Computed values

LAK on r2SCAN geometries run on low-density amorphous InGaZnO4 (5.53 g/cm³), Ga atom (bonded to 4 O; 3.60 Å from the defect) at an O vacancy (charge +2; the missing O was bonded to 2 In and 2 Zn; nearest metals In at 2.0 Å, Zn at 2.5 Å, In at 2.6 Å, Zn at 3.1 Å and Zn at 3.3 Å) (remark: such values missed their lab check; a learned potential made the glass; includes a lasting rearrangement of the glass) finished: ⁷¹Ga NMR quadrupolar coupling parameter C_Q = 17.8 MHz
LAK on r2SCAN geometries run on amorphous In-Ga-Zn oxide (In:Ga:Zn = 2:2:1), Ga atom (bonded to 4 O; 2.39 Å from the defect) at interstitial H (charge -1; as H on metal; nearest metals Ga at 1.6 Å, Ga at 2.4 Å, Zn at 2.5 Å, Zn at 3.0 Å and In at 3.5 Å) (remark: such values missed their lab check; a learned potential made the glass; usually not the lowest form at this charge; includes a lasting rearrangement of the glass) finished: ⁷¹Ga NMR quadrupolar coupling parameter C_Q = 27.2 MHz